First-principles data

ZnInGaO4 (zinc indium gallium oxide) (R3m), titanium substituting for zinc, ordered model, charge +2, no free-carrier scattering, 1e20 defects/cm³, 300 K, relaxation-time approximation by PBEsol (partly with r²SCAN force constants) + T-matrix and Boltzmann transport (remark: the same calculation in r2SCAN missed its lab check on dopants that give free carriers; the defect's scattering is probably a little low; the real, disordered material conducts heat much less well) => phonon frequency (below which 50% of the heat is carried) 1.4 THz, phonon mean free path (below which 50% of the heat is carried) 220 nm
SiC (P63mc), interstitial Li at the single Shockley stacking fault (4,2) on (0001), 6H polytype, Zhdanov numbers counted towards the Si face, charge +1 by DFT-r2SCAN (remark: not checked against measurements) => segregation energy (on the lowest site in or beside the fault, negative if bound, from the side of the polar fault on which the guest's energy is lower) 0.000 eV
gaseous BHI⁻, singlet, anion of: hydridoiodoboron by ωB97X-D3(BJ) => Hirshfeld charge on the B atom -0.41 e, Hirshfeld charge on the H atom -0.14 e, Hirshfeld charge on the I atom -0.45 e
wet-etch step in which aqueous H2O2 breaks the Ge-O bond of the GeO2 cluster model GeCl2(OH)-OGeH3 while keeping its own O-O bond, 3 further explicit waters, etchant at 1 mol/L, associative path by ωB97M-V/SMD//B3LYP-D4 (remark: this method missed its lab check) => electronic energy of the product complex relative to the separated reactants -17.8 kJ/mol
clean W(110), reaction Hf(NMe2)4 → C8H23HfN4* + H* (by C-H scission; Hf(NMe2)4 = tetrakis(dimethylamido)hafnium) at a full inhibitor layer of N,N-dimethylaniline (bound by PhNMe2 → C8H10N* + ½ H2; 2.0 per nm²), 1.48 nm² cell, gas at 10 Pa by transition-state theory on rev-vdW-DF2//r²SCAN+rVV10 (remark: not checked against measurements; with estimated vibrations) => Arrhenius activation energy of the reaction from the adsorbed state (250 °C) 1.28 eV, log10 of the rate constant of the reaction from the adsorbed state in s⁻¹ (250 °C) -3.8, log10 of the reverse rate constant in s⁻¹ (250 °C) 5.3, log10 of the reaction probability per collision (250 °C) -16.7
TaAs (tantalum arsenide) (I4_1md), freestanding (001) thin film (t = 1.76 nm), 12 atomic layers, unlike faces with the top one Ta-terminated by PBEsol on rescaled r²SCAN geometries => largest atomic magnetic moment 0.51 μB, lowest atomic magnetic moment (negative if opposed to the largest) 0.00 μB, net sum of the atomic magnetic moments (per 12-atom cell) 0.55 μB
In-Ga-O in the amorphous phase (In:Ga at. ratio 1:5), O atom (neighbours Ga at 1.87 Å (which has 4 O), Ga at 1.93 Å (4 O), Ga at 2.01 Å (4 O); 1.69 Å from the defect) at an O vacancy (charge +2; the missing O was bonded to 3 Ga; nearest metals Ga at 1.7 Å, Ga at 2.1 Å, Ga at 2.2 Å, Ga at 2.4 Å and Ga at 3.2 Å) by HSE06 on r²SCAN geometries (remark: such values missed their lab check; a learned potential made the glass) => quadrupole coupling C_Q of ¹⁷O 6.14 MHz, field-gradient asymmetry η 0.23
Ta2C (tantalum carbide) (P-3m1), aluminum substituting for tantalum, rich limits set by the pure elements or spontaneous vacancies, ignoring other compounds by RPBE on r²SCAN geometries (remark: not checked against measurements) => solution energy (Ta-rich, Al from bulk Al) 1.74 eV, solution energy (C-rich, Al from bulk Al) 0.75 eV